Within optB88-vdW//rev-vdW-DF2, the decomposition of surface-bound SiH3 to surface-bound SiH2 and hydrogen adatom on W(110) (remark: not checked against measurements) is found to have a ΔE_rxn (species adsorbed separately) of -0.35 eV.
the reaction CH2C(C)C* → CHC(C)C* + H* on Ru(10-15) was studied in r2SCAN+rVV10//rev-vdW-DF2 (remark: not checked against measurements), where its ΔE_rxn (species adsorbed separately) equals 0.61 eV.
The etch step *NbO + *F → NbOF(g) (the Nb is an adatom, and takes F from the terrace) on Nb(110) with a terrace F density of 3.3 per nm² (1.23 nm² cell) was studied in rev-vdW-DF2//r2SCAN+rVV10 (remark: not checked against measurements; its electronic state is in doubt; the open-shell product is less sure), where its ΔEr for forming the separated products equals 4.89 eV.
Within r2SCAN+rVV10//rev-vdW-DF2, the decomposition of SiCl2OH* into SiClOH* and Cl* over the Mo/Si-terminated (110) facet of MoSi2 in its tetragonal phase (remark: not checked against measurements) is found to have a ΔE_rxn (species adsorbed separately) of -0.11 eV.